Q: What does PBEsol ΔSCF on r²SCAN geometries give for interstitial H in zinc-blende CdTe [F-43m] (charge +1, atom: Te with 1 H at 1.67 Å and 3 Cd at 2.93 to 2.94 Å, 1.7 Å from the defect) (remark: such values missed their lab check, which had only other elements)?
A: The Te 3d core-level shift relative to the perfect crystal is 1.11 eV.

Task: estimate the HSE06 ΔSCF on r²SCAN geometries result for a tellurium–vacancy defect pair (Te_As–V_Ga) in CuAu-type GaInAs₂ (In and Ga in alternate (001) planes (the real alloy is mostly random), charge -2, atom: Te with 1 Ga at 2.65 Å and 2 In at 2.80 Å, part of the defect) (remark: such values missed their lab check, which had only other elements; one k-point can split like atoms by about 0.3 eV).
Answer: Te 3d BE shift referenced to the tellurium-on-arsenic defect with charge +1 -1.07 eV